Calculated properties

When Se on O's site in monoclinic HfO2 [P21/c] (threefold O site, neutral, Se relaxed off the site) is calculated with HSE06, the closest Se···Hf contact distance among Hf atoms adjacent to Se or to its site before relaxation is 2.44 Å, the k<sub>stretch</sub>(Se–Hf) for the Hf closest to Se among those adjacent to it or to its initial site is 13.3 eV/Å², the selenium–hafnium separation (2nd closest Hf atom neighbouring Se or its initial position) is 2.45 Å, the Se–Hf bond-stretching force constant k (2nd closest Hf among the neighbours of Se and of its original site) is 12.0 eV/Å², the interatomic distance from Se to its 3rd nearest Hf among the neighbours of Se and of its original site is 2.65 Å and the radial force constant for the 3rd shortest Se–Hf contact (counting Hf atoms neighbouring Se or its unrelaxed site) is 5.0 eV/Å².